Within r²SCAN+rVV10, the reaction Hf* + 4 F* + 3 SiH4(g) → Hf vacancy + HfH3F(g) + 3 SiH3F(g) at a top Hf atom (originally bonded to 6 F; already out on the surface, 6.3 Å from its lattice site) on F-covered monoclinic HfO$_{2}$(-111), 18.3 F atoms/nm² (with surface reconstruction, 1.31 nm² surface cell) (remark: this method missed its lab check on which materials etch; the surface has many rebuilt forms, and lower ones may exist; the surface is metastable, as it has a lower form) is found to have an overall reaction energy per removed atom of 6.12 eV.